Compound  Space group  Method  Bulk modulus [GPa]
orthorhombic LaTiO3  Pnma  r2SCAN+rVV10  173
La2Mg7  R-3m  r2SCAN+rVV10  39
ZnInAsSe  Pmn21  r2SCAN+rVV10  62
VCoSi  Pnma  r2SCAN meta-GGA  194
VNi4Zn3  P4/mmm  r2SCAN meta-GGA  182
Zr5O2N  C2/c  r2SCAN meta-GGA  183
Ge15RuTe8Se8  P1  r2SCAN meta-GGA  31
LaNiTeO6  C2  r2SCAN meta-GGA  144
Ho3Tl5  Cmcm  r2SCAN meta-GGA  63
CuMg2InS4  Pmn21  r2SCAN meta-GGA  65
RbAlO2  Fd-3m  r2SCAN+rVV10  103
PdTe  R-3m  r2SCAN+rVV10  63
Ti4FeNi  F-43m  r2SCAN meta-GGA  130
In8BiAs7  F-43m  r2SCAN+rVV10  56
ScTe2  Immm  r2SCAN+rVV10  55
stannite-type Cu2MgSnS4  -  r2SCAN+rVV10  74